Calculated properties

When zircon-type scandium(III) phosphate (space group #141) is calculated with r²SCAN, the E_form is -3.16 eV per atom.